We ran r2SCAN on Ru2Si (Cm) and found that its Drude plasma frequency is 3.77 eV, its RMS Fermi velocity is 3.36 ×10⁵ m/s, its λ × ρ0 is 13.1 ×10⁻¹⁶ Ω m², its min. plasma freq. is 2.23 eV, its ωp,max is 5.20 eV and its ρλ product along the best axis is 7.73 ×10⁻¹⁶ Ω m².

When YScRh2 (P4/mmm) is calculated with r2SCAN, the Drude plasma frequency is 4.70 eV, the RMS Fermi velocity is 6.66 ×10⁵ m/s, the λ × ρ0 is 15.4 ×10⁻¹⁶ Ω m², the min. plasma freq. is 4.61 eV, the ωp,max is 4.75 eV and the ρλ product along the best axis is 15.4 ×10⁻¹⁶ Ω m².